1. fluorine-terminated m-ZrO2(-111) with a F surface density of 18.0 nm⁻², top Zr atom (originally bonded to 6 F; already out on the surface, 6.4 Å from its lattice site) carrying 3 Cl (the surface has 3 F fewer), in a rebuilt form of the surface, 1.33 nm² cell: r²SCAN+rVV10 (remark: the surface has many rebuilt forms, and lower ones may exist; the surface is metastable, as it has a lower form) Bader charge of the Zr atom 2.55 e, total net charge on the ligands (Bader) -1.76 e, outward shift of the Zr atom 0.01 Å, shortest surface bond of the Zr atom 2.20 Å, CN of Zr to the surface (remaining bonds, excluding ligands) 3